Calculated properties

oxygen vacancy (V_O) in the vicinity of the β-Ga<sub>2</sub>O<sub>3</sub>(-201)/amorphous Al<sub>2</sub>O<sub>3</sub> interface, 1.1 Å into the amorphous Al2O3 from interface 1, total charge 0, reaction: the O vacancy + H2 → 2 H on its cations; HISS (remark: one path at one site in one model; not checked against measurements); initial-state energy, E<sub>IS</sub>, with the lone neutral site and H<sub>2</sub> in the gas phase as the energy zero 1.40 eV; TS energy referenced to the separated reactants, neutral site and gas-phase H<sub>2</sub> 1.82 eV; E<sub>FS</sub> relative to neutral site + H<sub>2</sub>(g) -0.99 eV